HSE06 gives the (10-10) surface plane of trigonal Ca<sub>2</sub>SnTe<sub>3</sub> [P-3m1] (11.6 Å film) a VBM depth below vacuum of 3.97 eV.